r2SCAN+SOC run on Ti₃Ir₂In₃ [P-62m] (remark: doubtful: it includes the strain energy of another functional's geometry) finished: energy of formation = -0.6 eV/atom
r2SCAN run on VPd11 [Cmmm] finished: energy of formation = -0.1 eV/atom
r2SCAN run on potassium manganese chloride (KMnCl₃) [P4/mbm] (remark: not the ground state) finished: energy of formation = -1.9 eV/atom; vs experiment: KMnCl3 (phase not stated): formation enthalpy -223.4 kcal/mol, or -1.938 eV/atom (298 K, solution calorimetry)
MACE-MPA-0+D3(BJ) (machine-learned potential) run on YLuZn2P2O2 [P2/m] finished: energy of formation = -2.0 eV/atom
SOGGA run on Lu₄Se₃S [Pm-3m] finished: energy of formation = -1.7 eV/atom
SG4 run on ScAgHfSe₄ [Imma] finished: energy of formation = -1.2 eV/atom
PBEsol run on Mg₃Ge₂ [P4₃2₁2] finished: energy of formation = -0.2 eV/atom
r2SCAN run on Al4B2N2As3P [P1] finished: energy of formation = -0.6 eV/atom
rev-vdW-DF2 run on As₂S₂O [C2] finished: energy of formation = -0.5 eV/atom
r2SCAN run on Fe₂Ge [P-62m] finished: energy of formation = 0.0 eV/atom
r2SCAN run on Zr₆N₆TeS₂ [P-31m] finished: energy of formation = -1.8 eV/atom
SG4 run on Y₃CBi [P4/mbm] (remark: doubtful: it includes the strain energy of another functional's geometry) finished: energy of formation = -0.6 eV/atom